Heusler Ru2MnGa (Fm-3m): theory against experiment

Lattice constant a: calculated: DFT (PBE) 5.987 Å; HSE06 hybrid DFT 5.983 Å; revPBE+D3 5.913 Å; PBE0 5.979 Å; HSE06+D3 5.908 Å; optB88-vdW 5.987 Å; DFT (PBEsol) 5.912 Å; B3LYP 6.051 Å; SCAN 5.928 Å; revPBE 6.017 Å; RPBE 6.029 Å; r2SCAN meta-GGA 5.96 Å; DFT-LDA 5.863 Å; MS2 5.913 Å | measured: 5.992 Å (L21, 298 K)